First-principles data

crystal & space group & method & mass density [g/cm³] & ΔE vs. competing phases [meV atom⁻¹] & density of states at the Fermi level [per eV per atom] \\
\hline
InNdZn & P6$_{3}$/mmc, no. 194 & r²SCAN & 7.34 & -18 & 0.47 \\